We ran LDA on r2SCAN+rVV10 geometries on a free-standing (011) slab of polar orthorhombic (Pca21) Hf0.5Zr0.5O2 with 8 cation layers (polar axis: c, ordering: alternate Hf and Zr planes, adsorbate loading per face: 3 HCl per 37 Å²) (remark: not checked against measurements; it may have no barrier to the lower form; some molecules are loosely bound and turn easily; sensitive to the arrangement of H; only metastable) and found that its difference in vacuum energy level, positively poled face minus negatively poled face is -0.53 eV.